First-principles data

1. orthorhombic GaNbMn₂ (001) surface in #63: r2SCAN meta-GGA surface energy γ 1.7 J/m2
2. orthorhombic GaNi₂Ac₂ (100) surface in #71, spin polarisation off: r2SCAN meta-GGA surface energy γ 0.7 J/m2
3. orthorhombic RuSeS (011) surface in #31: r2SCAN meta-GGA (remark: may be polar) surface energy γ 1.3 J/m2
4. monoclinic Al₂Mg₂Ca₃Li₂N₆ (102̄) surface in #14: r2SCAN+rVV10 surface energy γ 1.2 J/m2
5. Rb4NaVWO4F8 in Cm, (110) surface: r2SCAN+rVV10 surface energy γ 0.3 J/m2
6. monoclinic dicesium oxalate (Cs₂C₂O₄) in #14, (110) facet: r2SCAN+rVV10 surface energy γ 0.3 J/m2
7. orthorhombic lithium metaantimonate (LiSbO₃) in #52, (011) facet: r2SCAN meta-GGA surface energy γ 1.1 J/m2
8. tetragonal Pt₄KSi₄ (310) surface in #97: r2SCAN meta-GGA surface energy γ 0.7 J/m2
9. orthorhombic GdBaO₂F (101) surface in #74: r2SCAN meta-GGA surface energy γ 0.8 J/m2
10. Mo3NiSi4 in R3, (10-11) surface, no spin: r2SCAN meta-GGA surface energy γ 1.9 J/m2
11. trigonal lutetium oxysulphide (Lu₂O₂S) in #164, (0001) facet: r2SCAN meta-GGA surface energy γ 1.1 J/m2
12. orthorhombic RuGa₂CsO₆ (001) surface in #63: r2SCAN+rVV10 surface energy γ 0.4 J/m2
13. hexagonal InLa₃N₂ (112̄3) surface in #194: r2SCAN meta-GGA surface energy γ 0.8 J/m2
14. tetragonal Sn₂Ga₄PtCs (001) surface in #123: r2SCAN+rVV10 surface energy γ 0.3 J/m2
15. rhombohedral Mo₂W₂Ta (123̄5) surface in #166: r2SCAN meta-GGA surface energy γ 3.5 J/m2
16. monoclinic Hf₂TlS₄ (001) surface in #11, alternative termination: r2SCAN meta-GGA surface energy γ 0.2 J/m2
17. cubic Pd₆La₄O₁₉ (110) surface in #197: r2SCAN meta-GGA surface energy γ 1.3 J/m2
18. orthorhombic Ta₂Ti₂Pb₄O₁₃ (010) surface in #20: r2SCAN meta-GGA surface energy γ 0.9 J/m2
19. orthorhombic Bi₆CuNi (010) surface in #31, spin polarisation off: r2SCAN meta-GGA surface energy γ 0.2 J/m2
20. MgPdBi in P63/mmc, (10-13) surface: r2SCAN+rVV10 (remark: perhaps lowered by a distortion) surface energy γ 0.5 J/m2
21. orthorhombic AlIn₅Rh₃Te (011) surface in #42: DFT (PBEsol) surface energy γ 1.1 J/m2
22. cubic Zn₈Ni₂Li₃ (110) surface in #217, spin polarisation off: r2SCAN meta-GGA surface energy γ 1.0 J/m2
23. KZr3O2N2 in P63/mmc, (0001) surface: r2SCAN meta-GGA surface energy γ 0.3 J/m2
24. tetragonal ScCuCaSrO₃S (001) surface in #129: r2SCAN meta-GGA surface energy γ 0.9 J/m2
25. triclinic GaIn₃Zn₄As₄Te₄ (1̄11) surface in #1: r2SCAN+rVV10 surface energy γ 0.7 J/m2
26. cubic AgTe₃ (211) surface in #229: r2SCAN+rVV10 surface energy γ 0.4 J/m2
27. TaW2Mo in Pmma, (112) surface: r2SCAN meta-GGA surface energy γ 3.3 J/m2
28. monoclinic In₃AsTe₃ (511) surface in #8: r2SCAN+rVV10 surface energy γ 0.5 J/m2
29. CdAl3PbAs5 in P1, (111) surface: r2SCAN meta-GGA surface energy γ 0.7 J/m2
30. GdSi62P in R3m, (10-11) surface: r2SCAN meta-GGA (remark: may be polar) surface energy γ 1.4 J/m2
31. LaNiGe3 in I4mm, (100) surface, no spin: r2SCAN meta-GGA surface energy γ 0.9 J/m2
32. trigonal Ga₂Li₃N₃ (101̄1) surface in #156: r2SCAN meta-GGA (remark: may be polar) surface energy γ 1.4 J/m2